Calculated properties

amorphous InGaZnO₄ (a-InGaZnO₄), Ga atom (neighbours O at 1.90, 1.94, 2.02 and 2.15 Å; H at 1.56 Å; nearest metal Ga at 2.95 Å; 1.56 Å from the defect) at an O vacancy holding one H (charge -1; as H on metal; the missing O was bonded to 2 Ga and 1 Zn; nearest metals Ga at 1.9 Å, Zn at 2.5 Å, Ga at 2.9 Å, Ga at 3.1 Å and In at 3.6 Å) / LAK on r²SCAN geometries (remark: such values missed their lab check; a learned potential made the glass; metals trap two of the electrons, and in HSE06 such forms are almost never as stable as charge +1; includes a lasting rearrangement of the glass) / ⁷¹Ga quadrupolar coupling constant C_Q: -25.1 MHz / EFG asymmetry parameter η: 0.72